First-principles data

Sn, (110) film, about 10 Å thick by LDA => workfunction 4.45 eV
Si4Ge3C (space group P-43m) by GFN1-xTB (tight binding) => DOS within ~0.4 eV of E_F 0.168 states/eV per atom, Hill shear modulus 46.68 GPa, Hill-averaged Young's modulus 121.1 GPa, mixing energy relative to SiGe and SiC in the F-43m structure 138.2 meV per atom, Voigt-Reuss-Hill Poisson ratio ν_VRH 0.297, Vickers hardness H_V from an empirical formula 7.049 GPa
CsCl-type ruthenium monosilicide, (110) slab, 6.2-Å-thick slab by PBEsol => surface energy per unit area 2.00 J m-2
KNaTe (space group Pnma), (001) surface, 4.7 Å film by PBEsol (remark: doubtful: it includes the strain energy of another functional's geometry) => surface energy per unit area 0.23 J m-2
WS3 (space group Pm-3m) by PBEsol => average volume per atom 25.0 Å3/atom
HfZrN2 (space group P4/mmm) by r²SCAN => average volume per atom 11.8 Å3/atom
GaBP2 (space group R3m), (11-20) surface, 7.0 Å film by LDA => conduction band minimum below the vacuum level 4.86 eV
delta-tungsten mononitride (space group P-6m2), (11-20) slab, 8.6-Å-thick slab by PBE => surface energy per unit area 1.67 J m-2